CoMgF5 (space group C2/c, #15) by r2SCAN+U → energy separation to the next valence band of the same spin 0.00 eV
BiY2 (space group P4/nmm, #129) by r2SCAN+rVV10 → wavelength at the reflectance minimum 690 nm, reflectivity at the dip 36 %
Ag3Bi3SnS8 (space group R-3m) by r2SCAN meta-GGA → number of electrons in occupied 4d states per Ag atom 9.8, DOS-weighted average of E − E_VBM over occupied Ag 4d states -3.41 eV, number of electrons in occupied 6s states per Bi atom 2.0, DOS-weighted average of E − E_VBM over occupied Bi 6s states -10.54 eV, number of electrons in occupied 6p states per Bi atom 2.2, number of electrons in occupied 5s states per Sn atom 1.2
ordered Hf0.5Ti0.5Ga (space group I41md, #109) by r2SCAN meta-GGA → volume per atom 17.5 Å3/atom
NaRaYB2O6 (space group R-3, #148) by r2SCAN shifted to the HSE06 gap → direct absorption edge (α = 1 μm⁻¹) 6.21 eV, calculated optical absorption onset relative to E_g 0.97 eV, direct absorption edge (α = 10 μm⁻¹) 7.25 eV, direct optical absorption coefficient α at λ = 589 nm 0.00 per μm, ideal solar cell efficiency η (thickness L = 0.5 μm, direct absorption) 0.0 %
UBa2Li2O6 (space group R-3m, #166) by r2SCAN meta-GGA → energy separation ΔE to the next valence band 0.00 eV
AlRhNiHf (space group F-43m, #216) by r2SCAN meta-GGA → formation energy -0.82 eV/atom
Eu4Ge4O11 (space group Cmm2, #35) by r2SCAN meta-GGA → number of electrons in occupied 4p states per Ge atom 1.1, occupied Ge 4p band center relative to the Fermi level -6.66 eV, number of electrons in occupied 2p states per O atom 4.9, occupied O 2p band center relative to the Fermi level -5.04 eV
Al3CuCa (space group Pnma, #62) by r2SCAN meta-GGA → product of resistivity and electron mean free path along the least favourable axis 63.1 ×10⁻¹⁶ Ω m²
Rb2CsAsF6 (space group P21/c, #14) by r2SCAN meta-GGA → mean atoms-in-molecules (AIM) basin volume for Cs 35.9 Å^3, mean atoms-in-molecules (AIM) basin volume for Rb 27.1 Å^3, mean atoms-in-molecules (AIM) basin volume for As 11.1 Å^3, mean atoms-in-molecules (AIM) basin volume for F 17.6 Å^3
ThMgRb2Te4 (space group P2/m, #10) by HSE06 hybrid DFT → calculated E_g 1.83 eV
InZnAuPd (space group F-43m, #216) by r2SCAN meta-GGA → absorption cross section per unit volume of a small sphere in water from 400 to 700 nm 27 μm²/μm³, absorption cross section per unit volume of a small sphere in water from 700 to 1350 nm 1.1 μm²/μm³